Computed values

With r²SCAN+rVV10, we obtain for ThAuAl (P-62m) a net moment of 0.00 μB per atom.